First-principles data

We ran PBEsol on HSE06 geometries on the Ca-Zn pair (Ca_{Ga}–Zn_{Ga}) in β-gallium(III) oxide in C2/m (defect charge -1, S = 1/2, Ga positions (4 × O, d_avg = 1.84 Å) and (6 × O, d_avg = 2.00 Å), ~C1 point symmetry) and found that its summed spin population Σρ(Ca) is 0.00 electrons, its summed spin population Σρ(Ga) is -0.01 electrons, its summed spin population Σρ(O) is 0.99 electrons and its summed spin population Σρ(Zn) is 0.03 electrons.

We ran r2SCAN on HSE06 geometries on the Ca-F pair (Ca_{Y}–F_{O}) in C-type yttria (q = -1, S = 1/2, 6-fold coordinated Y site with a mean O–Y distance of 2.28 Å, approximate C1 symmetry) and found that its summed spin population Σρ(Ca) is 0.00 electrons, its summed spin population Σρ(F) is 0.09 electrons, its summed spin population Σρ(O) is 0.35 electrons and its summed spin population Σρ(Y) is 0.56 electrons.